formula & space group & theory & imaginary dielectric function ε$_2$ (interband only) at 3 eV & imaginary dielectric function ε$_2$ (interband only) at 5 eV \\
\hline
Pd$_2$ScLi & P4/mmm & r2SCAN & 7.5 & 10 \\